* initially bare rutile GeO2(110), after replacing 1.9 O per nm² by S, 1.07 nm² slab cell: rev-vdW-DF2//r2SCAN+rVV10 (remark: sensitive to the slab's thickness) shift of the vacuum level from the unmodified surface (against the potential deep in the slab) -0.08 eV